{"formula": "trigonal Ga2Al4As3N3", "sg": "P3m1, no. 156", "xc": "HSE06 hybrid DFT", "calculated VBM–CBM gap [eV]": 0.00}
{"formula": "cubic Cs3SO4F", "sg": "P-43m, no. 215", "xc": "MN12-SX", "calculated VBM–CBM gap [eV]": 5.54}
{"formula": "V4CrMn", "sg": "P4/mmm", "xc": "TASK", "calculated VBM–CBM gap [eV]": 0.00}
{"formula": "trigonal ordered MgPbS0.5Se1.5", "sg": "P3m1, no. 156", "xc": "DFT (PBEsol)", "calculated VBM–CBM gap [eV]": 1.40}
{"formula": "monoclinic HfZrVTe6", "sg": "Cm, no. 8", "case": "spins ferromagnetic", "xc": "HSE06+D3(BJ)", "calculated VBM–CBM gap [eV]": 0.00}
{"formula": "orthorhombic Cu2Au3Sn", "sg": "Cmmm, no. 65", "case": "on the lattice of Cu2In3Sn", "xc": "HSE06 hybrid DFT", "calculated VBM–CBM gap [eV]": 0.00}
{"formula": "MnRu2Co3", "sg": "C2/m", "case": "on the lattice of MnFe2Co3", "xc": "HISS", "calculated VBM–CBM gap [eV]": 0.00}
{"formula": "monoclinic C14H10", "sg": "P21, no. 4", "case": "at 2 GPa", "xc": "N12-SX", "calculated VBM–CBM gap [eV]": 3.44}
{"formula": "tetragonal Ag2MoTe4", "sg": "I-42m, no. 121", "xc": "DFT-LDA", "calculated VBM–CBM gap [eV]": 0.20}
{"formula": "monoclinic BaZrTi2O7", "sg": "C2, no. 5", "xc": "DFT (PBEsol)", "calculated VBM–CBM gap [eV]": 3.79}
{"formula": "PbCd4Se5", "sg": "I-4", "xc": "DFT-LDA", "calculated VBM–CBM gap [eV]": 1.55}
{"formula": "monoclinic La2Mo4O15", "sg": "P21/c, no. 14", "xc": "r²SCAN0+SOC", "calculated VBM–CBM gap [eV]": 5.73}
{"formula": "Pb2MgSnS4", "sg": "Pmm2", "case": "on the lattice of Pb2CdSnS4", "xc": "r2SCAN meta-GGA", "calculated VBM–CBM gap [eV]": 0.00}
{"formula": "monoclinic C10H10Br2O2", "sg": "Cc, no. 9", "case": "at 2 GPa", "xc": "HSE06+D3", "calculated VBM–CBM gap [eV]": 2.57}
{"formula": "CuFeBr2I2", "sg": "P1", "xc": "DFT (PBEsol)", "calculated VBM–CBM gap [eV]": 0.44}
{"formula": "orthorhombic Ti4PtNiAl6", "sg": "Imm2, no. 44", "case": "-0.5% biaxial strain in the (001) plane", "xc": "HSE06 hybrid DFT", "calculated VBM–CBM gap [eV]": 0.00}
{"formula": "In2Al4Sb3As3", "sg": "P3m1", "xc": "DFT-LDA", "calculated VBM–CBM gap [eV]": 0.00}
{"formula": "cubic ordered Cd0.75Hg0.25Se", "sg": "Pm-3m, no. 221", "xc": "WC", "calculated VBM–CBM gap [eV]": 0.00}
{"formula": "tetragonal LaOF", "sg": "P4/nmm", "xc": "HSE06 hybrid DFT", "calculated VBM–CBM gap [eV]": 6.41}
{"formula": "MnRh2Al4", "sg": "R-3m", "case": "on the lattice of MnCo2Al4", "xc": "revTPSS", "calculated VBM–CBM gap [eV]": 0.00}
{"formula": "CF4", "sg": "C2/c", "case": "at 8 GPa", "xc": "vdW-DF-C09", "calculated VBM–CBM gap [eV]": 10.37}
{"formula": "tetragonal Pt4Ni", "sg": "I4/mmm, no. 139", "xc": "DFT-LDA", "calculated VBM–CBM gap [eV]": 0.00}
{"formula": "rhombohedral NbSeSH", "sg": "R3m, no. 160", "xc": "HSE06+D3", "calculated VBM–CBM gap [eV]": 2.17}
{"formula": "trigonal SrScAg2Ga2", "sg": "P-3m1, no. 164", "case": "+2.25% uniaxial strain along [0001]", "xc": "DFT (PBEsol)", "calculated VBM–CBM gap [eV]": 0.00}